Q: What does mTASK give for ScVNO in P4/mmm, tetragonal (on the lattice of LuVNO)?
A: The largest spin moment on one atom is 2.654 μB.

Q: What does rMS-RPBEl give for CrPd3 in I4/mmm, tetragonal (-2.4% biaxial strain in the (001) plane, other dimensions held) (remark: doubtful)?
A: The energy relative to the unstrained cell is 20.09 meV/atom and the mean in-plane stress, positive in tension is -9.774 GPa.

Q: What does r2SCAN give for Fe2Co2Si in R-3m, rhombohedral?
A: The longitudinal speed of sound in a polycrystal is 6.685 km/s, the transverse speed of sound in a polycrystal is 3.719 km/s and the elastic Debye temperature is 553.7 K.

Task: estimate the r2SCAN+rVV10 result for Hf2Pt2S3Se5 in Pm, monoclinic.
Answer: volume 22.4 Å³ per atom

Task: estimate the PBEsol+SOC result for Ni4SnSiO8 in F-43m (spins parallel).
Answer: largest spin moment on one atom 1.535 μB and largest orbital moment on one atom, in size 0.138 μB

Task: estimate the v2-sregTM result for IrNi5 in P-62m, hexagonal.
Answer: density of states within about 0.2 eV of the Fermi level 1.383 states/eV per atom, spin polarisation near the Fermi level -61.53 % and largest spin moment on one atom 0.765 μB

Task: estimate the r2SCAN+D3(BJ) result for AlInSi2O6 in P312, trigonal.
Answer: volume 12.6 Å³ per atom

Task: estimate the PET-MAD-S 1.6 (machine-learned potential) result for InAgTeSe in P2/m.
Answer: volume 25.7 Å³ per atom

Q: What does PET-MAD-S 1.6 (machine-learned potential) give for TlTaF6 in R-3m, rhombohedral?
A: The volume is 17.4 Å³ per atom.

Q: What does r2SCAN give for Na5NpO6 in C2/m, monoclinic (+2.25% biaxial strain in the (100) plane, other dimensions held)?
A: The theoretical band gap is 1.48 eV.

Q: What does MEAM (force field) give for VNi in Pmma, orthorhombic?
A: The volume is 12.4 Å³ per atom.

Q: What does PBEsol give for CrAu6In in P4/mmm, tetragonal (spins alternating (110) planes)?
A: The density of states within about 0.4 eV of the Fermi level is 0.410 states/eV per atom, the largest spin moment on one atom is 3.628 μB and the energy relative to the ferromagnetic start is -0.26 meV per Cr atom.

Task: estimate the OFR2 result for BaCdPt in P4/nmm, tetragonal (+2.4% biaxial strain in the (001) plane).
Answer: density of states within about 0.2 eV of the Fermi level 0.271 states/eV per atom

Task: estimate the r2SCAN result for Cs2CdClI3 in Immm, orthorhombic.
Answer: energy of formation -1.58 eV per atom

Task: estimate the r2SCAN+D3(BJ) result for Nb2WMoSe8 in Pmm2 (+2.25% uniaxial strain along [100]).
Answer: longest distance from Nb to its first shell of neighbours 2.590 Å and mean transverse strain -0.471 %

Q: What does r2SCAN+D3(BJ)-ATM give for carbonyl sulphide (COS) in R3m, rhombohedral?
A: The volume is 21.0 Å³ per atom.

Task: estimate the LDA result for In5H9 in I4mm, tetragonal.
Answer: density of states within about 0.4 eV of the Fermi level 0.211 states/eV per atom

Q: What does PBEsol give for TiV4W in F-43m?
A: The lowest optical phonon at the zone centre (negative if imaginary) is 158.9 cm⁻¹.

Q: What does PBEsol+DMFT give for Fe3Ni5 in Cmmm, orthorhombic?
A: The largest lasting moment of a d shell in the paramagnet is 2.320 μB and the largest instantaneous moment of a d shell is 2.622 μB.

Q: What does HSE06 give for TaNb2WC4 in R3m, rhombohedral (on the lattice of ZrNb2WC4)?
A: The theoretical band gap is 0.00 eV.

Task: estimate the PET-MAD-S 1.6 (machine-learned potential) result for Pt5Ga3 in Pbam (-3% uniaxial strain along [001], other dimensions held).
Answer: energy relative to the unstrained cell 10.85 meV/atom and uniaxial stress, positive in tension -8.050 GPa

Task: estimate the PET-OMat-S+D3(BJ) (machine-learned potential) result for Rb5AgAs2 in R-3m, rhombohedral.
Answer: volume 35.5 Å³ per atom

Q: What does PBEsol give for CrPd2 in P21/m, monoclinic (+1.2% biaxial strain in the (001) plane)?
A: The net moment is 0.00 μB per atom.

Task: estimate the HSE06+D3(BJ) result for C5H12Cl2N4OZn in P-1, triclinic (at 6 GPa).
Answer: theoretical band gap 5.53 eV

Q: What does r2SCAN give for Cu4Ag2Al9 in C2/m, monoclinic?
A: The density of states within about 0.4 eV of the Fermi level is 0.302 states/eV per atom.

Task: estimate the r2SCAN result for BaAu2Ge in P63/mmc, hexagonal (on the lattice of BaNi2Ge).
Answer: theoretical band gap 0.00 eV

Task: estimate the revPBE0 result for YGaH6 in Fm-3m, cubic.
Answer: theoretical band gap 3.72 eV

Task: estimate the SCAN result for HfV2WO10 in P4, tetragonal (at 10 GPa) (remark: doubtful).
Answer: hole mass (harmonic mean over directions) 0.549 m_e

Q: What does r2SCAN give for Sr2IrPtSi2 in P-4m2?
A: The density of states within about 0.2 eV of the Fermi level is 0.298 states/eV per atom.

As measured, unstrained BaSiO3 (P212121) has a refractive index of 1.67.
Task: estimate the HSE06 result for orthorhombic barium metasilicate (+2.4% biaxial strain in the (001) plane).
Answer: onset of strong absorption (10 per μm) 7.360 eV, reflectance at 589 nm 6.186 %, refractive index at 589 nm 1.662, extinction coefficient at 589 nm 0.000, refractive index at 193 nm 1.903 and extinction coefficient at 193 nm 0.004

Task: estimate the SCAN+rVV10 result for TiAuZn2 in P4/mmm, tetragonal.
Answer: density of states within about 0.2 eV of the Fermi level 0.791 states/eV per atom and mean Fermi velocity 4.105 10⁵ m/s

Q: What does PBEsol give for Ge5SSe3Te in I4mm, tetragonal?
A: The volume is 22.3 Å³ per atom.